When 4H-SiC (P63mc before relaxation) is calculated with PBE (remark: doubtful: it includes the strain energy of another functional's geometry), the energy relative to the R3m structure is 0.14 meV/atom.